- Si4C3Sn [Cm, #8]: SCAN density of states within about 0.4 eV of the Fermi energy 0.107 states/eV per atom